Formula  Method  Remark  Result
monolayer ZrS2 on Cd(10-10)  r2SCAN+rVV10 with HSE06 band edges  this method failed a lab check: a barrier's change between two contacts, against spectra  Schottky barrier height for electrons 0.295 eV; Schottky barrier height for holes 1.69 eV
hexagonal BeO(10-10) covered by cubic LaNi2(111)  r2SCAN+rVV10  this method failed a lab check: work of separation  separation work 1.46 J m-2